Calculated properties

| formula | space group | system | theory | remark | result |
|---|---|---|---|---|---|
| lead tin sulfide (PbSn₃S₄) | No. 6 | neutral Vac_{S} defect (site 2 of 4), 32-atom supercell, referenced to the pure elements | MS1 | doubtful: it includes the strain energy of another functional's geometry | defect formation enthalpy ΔH_f 1.81 eV |
| Ba-Ca compound Ba₅Ca | No. 189 | (101̄0) slab, 12.8 Å thick film | r²SCAN+SOC | doubtful: the cells may differ in a second way, such as a distortion that only some of them made, so their differences needn't come from the stated change | surface energy per unit area 0.35 J m-2 |
| Au2Cu | - | (001) film, about 11 Å thick, with Zn for the outermost Au | HISS | - | work function Φ 3.76 eV |
| H₃CdSI₃ | No. 1 | two-dimensional structure, 2L | rVV10 | - | average electron effective mass 0.39 m0 |
| Cs2SnBr2Cl4 | I4/mmm | Te substituting for Br, 1 in 8 | WC | - | net spin magnetic moment per cell 1 μ_B; largest on-site spin moment 0.796 μ_B |
| Sc-Zr-Co compound ScZr₄Co₅ | No. 123 | - | DFT-PBEsol | - | N(E) within ~0.2 eV of E_F 0.883 states/eV per atom; spin polarization P close to the Fermi level 1.64 %; arithmetic mean of the Voigt and Reuss shear moduli 44.54 GPa; isotropic Young's modulus in the Voigt–Reuss–Hill (VRH) scheme 120.4 GPa; stiffness matrix element C11 198.8 GPa; stiffness matrix element C12 101.7 GPa |
| ordered In₀.₅Ga₀.₅As₀.₅Sb₀.₅ | No. 115 | Se_{As} defect (next to 4 Ga), 1 of 8 replaced | DFT (LDA) | doubtful: it includes the strain energy of another functional's geometry | substitution energy -0.15 eV |
| titanium vanadium carbide (Ti₂V₂C₃) | No. 12 | (001) slab, 14.8 Å thick film | HSE12s | - | calculated bandgap 0.00 eV |
| vanadium selenide (VSe₂) | - | two-dimensional structure | PBEsol+SOC | - | largest on-site spin moment 0.980 μ_B; magnitude of the largest atomic orbital magnetic moment 0.003 μ_B |
| yttrium gallium arsenide (Y₆GaAs₂) | No. 189 | - | PET-MAD-S 1.6 (machine-learned potential) | - | cell volume per atom 25.4 Å3/atom |
| AlAsSe₃ | No. 12 | neutral Vac_{Al} defect, periodic cell with 30 atoms | vdW-DF-C09 | doubtful | net spin magnetic moment per cell 0.110 μ_B; largest on-site spin moment 0.028 μ_B |
| Ta₂La₂O₅Se₂ | No. 139 | - | MACE-MPA-0 (machine-learned potential) | without LO-TO splitting | ω_max(Γ) 585 cm^-1 |